Mo(PF3)2(a) → Mo(PF3)(a) + PF3(a) at the Si-terminated Mo5Si3(110) surface; rev-vdW-DF2 (remark: an earlier saddle may be higher); stretched Mo-P bond length in the TS geometry (bond breaking) 5.71 Å; magnitude of the imaginary vibrational wavenumber at the saddle point, slab kept rigid 17 cm-1; Q_ads^TS (Bader, net) -0.19 e; ΔE_ZPE‡ for the forward reaction -0.02 eV